one excess W atom in organosilicate low-k dielectric (SiCOH) with 1/4 of bridges as CH2 (charge +1, Fermi level at mid-gap, mean over cells' lowest sites) was studied in r²SCAN (remark: not checked against measurements; the glass is a bond-switching model), where its solution energy (against bulk W) equals 5.68 eV and its solution energy (against a free W atom) equals -2.25 eV.

Ti on Pd's site in Pd2Si (P-62m) (the lowest of the inequivalent sites) was studied in r²SCAN (remark: not checked against measurements), where its solution energy (against bulk Ti and bulk Pd) equals 0.07 eV.

Zirconium substituting for gold (Zr_Au) in AuAl2 (Fm-3m, cubic) was studied in r²SCAN (remark: not checked against measurements), where its solution energy (against bulk Zr and bulk Au) equals 3.57 eV.

Within RPBE on r2SCAN geometries, antimony substituting for titanium (Sb_Ti) in TiSi2 (Fddd, orthorhombic) (remark: not checked against measurements) is found to have a solution energy (against bulk Sb and bulk Ti) of 5.15 eV.

Within optB86b-vdW on r2SCAN geometries, Mg on Hf's site in HfN (Fm-3m) (remark: not checked against measurements) is found to have a solution energy (against bulk Mg and bulk Hf) of 0.84 eV.

Within r²SCAN, platinum substituting for molybdenum (Pt_Mo) in Mo2C (Pbcn, orthorhombic) (remark: not checked against measurements) is found to have a solution energy (against bulk Pt and bulk Mo) of 1.55 eV.

Within optB86b-vdW on r2SCAN geometries, niobium substituting for silicon (Nb_Si) in CoSi2 (Fm-3m, cubic) (rich limits set by the pure elements or spontaneous vacancies, ignoring other compounds) (remark: not checked against measurements) is found to have a solution energy (Co-rich, Nb from bulk Nb) of -0.18 eV and a solution energy (Si-rich, Nb from bulk Nb) of 0.49 eV.

Within optB86b-vdW on r2SCAN geometries, platinum substituting for iridium (Pt_Ir) in IrSi (Pnma, orthorhombic) (remark: not checked against measurements) is found to have a solution energy (against bulk Pt and bulk Ir) of -0.31 eV.

Within PBEsol on r2SCAN geometries, an extra Pd atom in hydrogenated amorphous silicon carbonitride (SiCN:H) with 39% H (charge +2, Fermi level at mid-gap, mean over cells' lowest sites) (remark: not checked against measurements; the glass is a bond-switching model; the glass settled further in some cells) is found to have a solution energy (against bulk Pd) of 3.72 eV and a solution energy (against a free Pd atom) of -0.73 eV.

Mg on Al's site in ScAl (Pm-3m) was studied in r²SCAN (remark: not checked against measurements), where its solution energy (against bulk Mg and bulk Al) equals 0.55 eV.

Within rev-vdW-DF2 on r2SCAN+rVV10 geometries, one N2 molecule in La2Si2O7 (amorphous) (at one cell's lowest site, centred 2.37 Å from the nearest atom of the undisturbed glass, closest contact N to O 2.40 Å) (remark: not checked against measurements; a learned potential made the glass) is found to have a solution energy (from the free gas, negative if bound) of 0.66 eV.

Interstitial Fe in MoC (P-6m2) was studied in RPBE on r2SCAN geometries (remark: not checked against measurements), where its solution energy (against bulk Fe) equals 5.50 eV.